DFT results

At the r²SCAN level, ordered LiIn0.5Al0.5Se2 (I-4, no. 82) shows a lattice constant a of 5.931 Å, a lattice constant c of 11.24 Å, a density of 3.959 g/cm³, a mean distance to the nearest neighbour of 2.461 Å and a mean distance from Se to its 4 nearest neighbours of 2.527 Å.
According to r²SCAN, MoYN3 (Ama2, no. 40) (+1.5% (010) biaxial strain) (remark: without LO-TO splitting) has a highest zone-center phonon frequency of 922 cm⁻¹.